| Crystal | Symmetry | Method | Enthalpy of formation [eV per atom] |
|---|---|---|---|
| KBa2Ga2F11 | I4/mmm | DFT (r2SCAN) | -3.46 |